Formula  Functional  Highest Stoner factor
CsCl-type RuGa  linear response in LDA  0.60